compound, space group, theory, remark, result
Sc4Zn3In, R-3m, DFT-r2SCAN, -, unscreened plasma energy of free electrons 3.42 eV; least unscreened plasma energy over polarisations 3.23 eV; lowest plasmon 13.25 eV; plasmonic quality −ε1/ε2 at 633 nm 0.00; sunlight absorbed by an opaque piece 48 %; daylight through a 10 nm film 27 %
ErRh3Si2, Imma, DFT-r2SCAN, "metallic, and in good metals electrons carry most of the heat", bulk over shear modulus 1.83; longitudinal sound speed 5.87 km/s; transverse sound speed 3.30 km/s; mean sound speed 3.67 km/s; Debye temperature 438 K; minimum lattice thermal conductivity 1.1 W/(m K)
Mg3ZnO4, P-43m, DFT-HSE06, -, computed band gap 4.45 eV
C10H16CoO10, P-1, DFT-HSE06, -, computed band gap 4.13 eV